crystal & system & method & remark & result \\
\hline
the aqueous cleavage of the Al-N bond of Al(OH)2(H2O)-NHAl(OH)2(H2O) (a cluster model of AlN) by HCl & 3 further explicit waters, etchant at 1 mol/L, its parts already together, a path on which the metal first binds the new group & ωB97M-V/SMD//B3LYP-D4 & this method missed its lab check; the metal has fewer neighbors than in many solids, so may react far more easily than its film; the metal may hold too few waters; ωB97M-V's barriers on metals are below measured ones; forms with a further bridge, which can be much lower, were left out & contribution of the gas-phase electronic energy to Δ‡G at T = 25 °C 32.0 kJ/mol; continuum solvation correction ΔΔG_solv to the free-energy barrier at 25 °C 37.5 kJ/mol; vibrational zero-point term in the activation Gibbs energy at T = 25 °C -13.1 kJ/mol; thermal enthalpy contribution to the Gibbs free energy of activation at 25 °C 1.8 kJ/mol; activation entropy term −TΔS‡ at 25 °C -4.2 kJ/mol \\
Al2O3 (amorphous) on Ga2O3(-201) (β phase) & Al atom (bonded to 6 O at 1.85 to 2.02 Å; at the interface) in a stack & PBEsol ΔSCF on HSE06 geometries & atoms' shifts narrowly missed their lab check; one small model of the interface; the glass has partly ordered; the frozen core made Al's shifts 12% off in test molecules & E_B − ⟨E_B⟩ for Al 2p (average taken inside the amorphous Al2O3) 0.33 eV; initial-state contribution to the Al 2p core-level shift relative to the mean line inside the amorphous Al2O3 0.60 eV; final-state part of the Al 2p CLS (vs. a-Al2O3 interior mean) -0.27 eV \\